{"formula": "CdHgS₄Zn₂", "sg": "P3m1, trigonal", "case": "(11-20)-oriented surface, 7.9 Å slab", "xc": "GGA-PBEsol", "surface energy σ [J/m^2]": 0.31}
{"formula": "BFe₂", "sg": "I4/mcm, tetragonal", "case": "(101)-oriented surface, 8.0 Å slab", "xc": "GGA-PBEsol", "surface energy σ [J/m^2]": 3.16}
{"formula": "AgAl₅", "sg": "C2/m, monoclinic", "case": "(100)-oriented surface, 21.0 Å slab", "xc": "EAM (force field)", "surface energy σ [J/m^2]": 0.98}
{"formula": "GeO₄Sn", "sg": "I-4m2, tetragonal", "case": "(100)-oriented surface, 7.8 Å slab", "xc": "CHGNet 0.3.0 (machine-learned potential)", "surface energy σ [J/m^2]": 0.53}
{"formula": "rock-salt CaSe", "sg": "Fm-3m", "case": "(110) surface, 6.2 Å film", "xc": "LDA", "surface energy σ [J/m^2]": 1.08}
{"formula": "wurtzite AlN", "case": "(10-10)-oriented surface, 8.1 Å slab", "xc": "LDA", "remark": "doubtful: it includes the strain energy of another functional's geometry", "surface energy σ [J/m^2]": 2.60}
{"formula": "M-O₄TaY", "case": "(010)-oriented surface, 11.1 Å slab", "xc": "GGA-PBEsol", "remark": "doubtful: it includes the strain energy of another functional's geometry", "surface energy σ [J/m^2]": 1.57}
{"formula": "N₂ScY", "sg": "P4/mmm, tetragonal", "case": "(110)-oriented surface, 4.7 Å slab", "xc": "WC", "remark": "doubtful: it includes the strain energy of another functional's geometry", "surface energy σ [J/m^2]": 1.06}